DFT results

Formula  Symmetry  System  Theory  Remark  Result
inverse Heusler CoMn$_2$Sb(110) surface  -  film 8.3 angstroms in thickness  vdW-DF-cx  doubtful: the run may have ended in a false, metastable or unconverged electronic or spin state  work function Φ 4.51 eV
trigonal AlIrBaO$_6$(11$\bar{2}$0) surface  P312, No. 149  film 10.1 angstroms in thickness  hybrid DFT (HSE06)  -  IP 6.71 eV
orthorhombic CdBaS$_2$  Pnma, No. 62  neutral vacancy on the cadmium sublattice (VCd), 32-atom supercell  hybrid DFT (HSE06)  doubtful  net spin magnetic moment per cell 0.498 Bohr magnetons; largest on-site spin moment 0.054 Bohr magnetons
orthorhombic Pd$_2$ZrSi$_2$  Cmc2$_1$, No. 36  -  DFT (r2SCAN)  -  average volume per atom 15.8 Å^3/atom
tetragonal Au$_2$SrBa$_4$O$_8$  I4/mmm, No. 139  -  DFT (r2SCAN)  -  directional harmonic mean hole mass ⟨1/m$_h$*⟩⁻¹ 1.992 m₀
tetragonal CoSc$_4$(101) surface  I4/m, No. 87  film 11.9 angstroms in thickness  DFT (PBEsol)  -  work function Φ 2.96 eV
tetragonal Co$_3$Fe$_5$(100) surface  I4/mmm, No. 139  film 9.9 angstroms in thickness  HISS  doubtful: the cells may be in different spin or electronic states, so their differences needn't come from the stated change  work function Φ 4.38 eV
Pt2Si  I4/mmm  Cu substituting for Si, 1 in 8  DFT (PBEsol)  doubtful: the cell's symmetry or starting geometry may have kept it from a lower structure  electronic density of states near the Fermi level (within about 0.4 eV) 0.270 states/eV per atom